First-principles data

crystal, case, functional, remark, result
transition state of the gas-phase ligand exchange In(CH3)3 + Si(CH3)3(N(CH3)2) → In(N(CH3)2)(CH3)2 + Si(CH3)4, singlet path, ωB97X-D3(BJ), -, magnitude of the imaginary frequency 237 cm-1; total Hirshfeld charge on the first reactant's atoms 0.04 e
the first transition state in the aqueous cleavage of the Sc-N bond of Sc(OH)2(H2O)-NHSc(OH)2(H2O) (a cluster model of ScN) by F⁻, "3 further explicit waters, etchant at 1 mol/L, a path on which the metal first binds the new group; at this point: Sc-F forms", B3LYP-D4/C-PCM, -, magnitude of the imaginary frequency 115 cm-1; Sc-F distance (forming bond) 2.639 Å; angle between the forming bond and the bond to the leaving group 101 degrees
transition state for the gas-phase protolysis reaction TaClI4 + HCl → TaCl2I3 + HI, singlet path, ωB97X-D3(BJ), -, magnitude of the imaginary frequency 627 cm-1; total Hirshfeld charge on the first reactant's atoms 0.03 e
transition state of the gas-phase ligand metathesis of SiF4 with BCl3 yielding SiClF3 and BCl2F, singlet path, ωB97X-D3(BJ), -, magnitude of the imaginary frequency 116 cm-1; total Hirshfeld charge on the first reactant's atoms 0.00 e
transition state for the gas-phase protolysis reaction SiH2Cl2 + CH3SH → SiH2ClSCH3 + HCl, singlet path, ωB97X-D3(BJ), -, magnitude of the imaginary frequency 469 cm-1; total Hirshfeld charge on the first reactant's atoms -0.33 e
transition state of the gas-phase abstraction NbH3Cp2 + CH3 → NbH2Cp2 + CH4, doublet path, ωB97X-D3(BJ), -, magnitude of the imaginary frequency 230 cm-1; total Hirshfeld charge on the first reactant's atoms 0.02 e; net spin population on the first reactant's atoms 0.17
transition state for the gas-phase protolysis reaction MoO(CH3O)2Cl2 + CH3OH → MoO(CH3O)3Cl + HCl, singlet path, ωB97X-D3(BJ), -, magnitude of the imaginary frequency 423 cm-1; total Hirshfeld charge on the first reactant's atoms -0.01 e
the transition state of the gas-phase addition CrO2Cl2 + SiH2Cl2 → CrO(SiH2ClO)Cl3, singlet path, ωB97X-D3(BJ), -, magnitude of the imaginary frequency 110 cm-1; total Hirshfeld charge on the first reactant's atoms 0.20 e
transition state on the gas-phase abstraction pathway from SiH(CH3)3 + Cl to Si(CH3)3 + HCl, doublet path, ωB97X-D3(BJ), -, magnitude of the imaginary frequency 256 cm-1; Si-Cl distance (additional bond between the two reactants) 3.27 Å; Si-Cl Mayer bond order (additional bond between the two reactants) 0.18; total Hirshfeld charge on the first reactant's atoms 0.25 e; net spin population on the first reactant's atoms 0.61
transition state for the gas-phase protolysis reaction SiBr3I + HI → SiBr2I2 + HBr, singlet path, ωB97X-D3(BJ), -, magnitude of the imaginary frequency 445 cm-1; Br-I distance (additional bond between the two reactants) 3.31 Å; Br-I Mayer bond order (additional bond between the two reactants) 0.13; total Hirshfeld charge on the first reactant's atoms 0.03 e
transition state of the gas-phase ligand metathesis of VCl4 with Si2H6 yielding VHCl3 and SiH3SiH2Cl, doublet path, ωB97X-D3(BJ), -, magnitude of the imaginary frequency 273 cm-1; V-Si distance (additional bond between the two reactants) 2.89 Å; V-Si Mayer bond order (additional bond between the two reactants) 0.27; total Hirshfeld charge on the first reactant's atoms -0.06 e; net spin population on the first reactant's atoms 1.03
transition state of the gas-phase ligand exchange Cu(iPr-amd) + SiH2Cl2 → CuH + SiHCl2N(C(CH3)(NCH(CH3)2))(CH(CH3)2), "singlet path; iPr-amd: N,N'-diisopropylacetamidinate", ωB97X-D3(BJ), -, magnitude of the imaginary frequency 164 cm-1; Cu-Si distance (additional bond between the two reactants) 2.29 Å; Cu-Si Mayer bond order (additional bond between the two reactants) 0.64; total Hirshfeld charge on the first reactant's atoms 0.14 e
transition state of the gas-phase ligand exchange MoH2(EtCp)2 + AlH3 → MoH3(EtCp) + AlH2(EtCp), "singlet path, step 2 of 2", ωB97X-D3(BJ), -, magnitude of the imaginary frequency 137 cm-1; Mo-Al distance (additional bond between the two reactants) 2.93 Å; Mo-Al Mayer bond order (additional bond between the two reactants) 0.29; H-Al distance (additional bond between the two reactants) 2.14 Å; H-Al Mayer bond order (additional bond between the two reactants) 0.17; total Hirshfeld charge on the first reactant's atoms 0.17 e
the transition state of the gas-phase oxidative addition RuCl4 + N2H4 → Ru(NH2)2Cl4, "singlet path, step 1 of 2", ωB97X-V, spin-contaminated, magnitude of the imaginary frequency 157 cm-1; total Hirshfeld charge on the first reactant's atoms -0.33 e; magnitude of the net spin population on the first reactant's atoms 0.04
transition state for the gas-phase protolysis reaction Ti(OH)3Br + H2O → Ti(OH)4 + HBr, singlet path, ωB97X-D3(BJ), -, magnitude of the imaginary frequency 476 cm-1; total Hirshfeld charge on the first reactant's atoms -0.03 e
the transition state of the gas-phase oxidative addition IrCp + CH4 → IrH(CH3)Cp, "triplet path, step 2 of 2", ωB97X-D3(BJ), -, magnitude of the imaginary frequency 757 cm-1; total Hirshfeld charge on the first reactant's atoms -0.03 e; net spin population on the first reactant's atoms 1.82
transition state for the gas-phase protolysis reaction Zr(CH3O)Cl3 + CH3OH → Zr(CH3O)2Cl2 + HCl, singlet path, ωB97X-D3(BJ), -, magnitude of the imaginary frequency 258 cm-1; total Hirshfeld charge on the first reactant's atoms 0.00 e
the transition state of the gas-phase ligand exchange Rh(acac)(cod) + AlI3 → Rh(cod)I + Al(acac)I2, "singlet path, step 2 of 2; acac: acetylacetonate, cod: 1,5-cyclooctadiene", ωB97X-D3(BJ), -, magnitude of the imaginary frequency 53 cm-1; Rh-I distance (additional bond between the two reactants) 3.09 Å; Rh-I Mayer bond order (additional bond between the two reactants) 0.25; total Hirshfeld charge on the first reactant's atoms 0.17 e
transition state for the gas-phase protolysis reaction RuF5 + HCOOH → Ru(HCOO)F4 + HF, quartet path, ωB97X-D3(BJ), -, magnitude of the imaginary frequency 158 cm-1; total Hirshfeld charge on the first reactant's atoms -0.02 e; net spin population on the first reactant's atoms 2.91
the transition state of the gas-phase oxidative addition RhCl3 + H2S → RhH(SH)Cl3, singlet path, ωB97X-D3(BJ), -, magnitude of the imaginary frequency 114 cm-1; Cl-S distance (shorter additional bond between the two reactants) 3.83 Å; Cl-S Mayer bond order (shorter additional bond between the two reactants) 0.14; Cl-S distance (longer additional bond between the two reactants) 4.07 Å; Cl-S Mayer bond order (longer additional bond between the two reactants) 0.15; total Hirshfeld charge on the first reactant's atoms -0.15 e
the transition state in the aqueous cleavage of the Sc-O bond of ScF2(H2O)-OSc(OH)2(H2O) (a cluster model of Sc2O3) by water, "3 further explicit waters, in pure water, hydrolysis; at this point: Sc-O breaks", B3LYP-D4/C-PCM, -, magnitude of the imaginary frequency 68 cm-1
the transition state of the gas-phase insertion Nb(CH3)3Cl2 + SiCl2 → Nb(SiCl2CH3)(CH3)2Cl2, singlet path, ωB97X-D3(BJ), -, magnitude of the imaginary frequency 50 cm-1; total Hirshfeld charge on the first reactant's atoms 0.01 e
the transition state of the gas-phase protolysis Rh(CH2CHCH2)3 + HBr → Rh(CH2CHCH2)2Br + CH3CHCH2, singlet path, ωB97X-D3(BJ), -, magnitude of the imaginary frequency 1117 cm-1; total Hirshfeld charge on the first reactant's atoms 0.33 e
the transition state of the gas-phase protolysis PtF5I + HI → PtF4I2 + HF, "triplet path, step 2 of 2", ωB97X-D3(BJ), -, magnitude of the imaginary frequency 87 cm-1; F-I distance (shorter additional bond between the two reactants) 2.38 Å; F-I Mayer bond order (shorter additional bond between the two reactants) 0.38; F-I distance (longer additional bond between the two reactants) 2.76 Å; F-I Mayer bond order (longer additional bond between the two reactants) 0.16; F-H distance (additional bond between the two reactants) 1.53 Å
the transition state of the gas-phase abstraction Al(CH3CH(CH3)O)(CH3)2 + CF3 → Al(CH3C(CH3)O)(CH3)2 + CHF3, doublet path, ωB97X-D3(BJ), -, magnitude of the imaginary frequency 494 cm-1; Al-F distance (additional bond between the two reactants) 2.35 Å; Al-F Mayer bond order (additional bond between the two reactants) 0.14; total Hirshfeld charge on the first reactant's atoms -0.05 e; net spin population on the first reactant's atoms 0.36
the transition state of the gas-phase ligand exchange TaH3Cp2 + SiH3N(CH3)2 → TaH2(N(CH3)2)Cp2 + SiH4, singlet path, ωB97X-D3(BJ), -, magnitude of the imaginary frequency 263 cm-1; Ta-Si distance (additional bond between the two reactants) 3.16 Å; Ta-Si Mayer bond order (additional bond between the two reactants) 0.14; total Hirshfeld charge on the first reactant's atoms 0.31 e
transition state of the gas-phase abstraction WH2Cp2 + F → WHCp2 + HF, doublet path, ωB97X-D3(BJ), -, magnitude of the imaginary frequency 758 cm-1; W-F distance (additional bond between the two reactants) 2.69 Å; W-F Mayer bond order (additional bond between the two reactants) 0.33; total Hirshfeld charge on the first reactant's atoms 0.43 e; net spin population on the first reactant's atoms 0.84
transition state of the gas-phase oxidative addition Ru(cod)(CO)2 + SiH2Cl2 → RuH(SiHCl2)(cod)(CO)2, "singlet path; cod: 1,5-cyclooctadiene", ωB97X-D3(BJ), -, magnitude of the imaginary frequency 145 cm-1; total Hirshfeld charge on the first reactant's atoms 0.05 e
transition state of the gas-phase protolysis Ni(CH2CHCH2)Cp + HN(CH3)2 → Ni(N(CH3)2)Cp + CH3CHCH2, singlet path, ωB97X-D3(BJ), -, magnitude of the imaginary frequency 1287 cm-1; total Hirshfeld charge on the first reactant's atoms -0.02 e
transition state of the gas-phase protolysis Nb((CH3)3CN)(N(CH3)2)3 + CH3CH(CH3)OH → Nb(CH3CH(CH3)O)((CH3)3CN)(N(CH3)2)2 + HN(CH3)2, singlet path, ωB97X-D3(BJ), -, magnitude of the imaginary frequency 545 cm-1; total Hirshfeld charge on the first reactant's atoms 0.02 e
activated complex through which SiH2Cl2 oxidatively adds to IrCl(CO)3 in the gas phase to yield Ir(SiH2Cl)Cl2(CO)3, singlet path, ωB97X-D3(BJ), -, magnitude of the imaginary frequency 136 cm-1; total Hirshfeld charge on the first reactant's atoms 0.13 e
transition state of the gas-phase oxygen transfer Ir(EtCp)(CO) + N2O → IrO(EtCp)(CO) + N2, "singlet path, step 1 of 2", ωB97X-D3(BJ), -, magnitude of the imaginary frequency 216 cm-1; Ir-N distance (shorter additional bond between the two reactants) 2.36 Å; Ir-N Mayer bond order (shorter additional bond between the two reactants) 0.30; Ir-N distance (longer additional bond between the two reactants) 3.29 Å; Ir-N Mayer bond order (longer additional bond between the two reactants) 0.17; total Hirshfeld charge on the first reactant's atoms 0.07 e